Calculated properties

Compound; Symmetry; Case; Method; Result
Tm2AlB6; Pbam; element: Al; r2SCAN; average Al 2p3/2 screening shift 0.44 eV
Cs₂WS₄; P3m1, trigonal; -; HSE06; calculated minimum direct band gap 2.80 eV
K3Rh(OH)6; R-3c; -; r²SCAN+rVV10; enthalpy of formation -1.3 eV per atom
Na2(BF4)(BH4); P1; gap: G0W0, wavelength: 157, thickness: 500; r2SCAN; calculated Kane energy at the minimum direct band gap 1.72 eV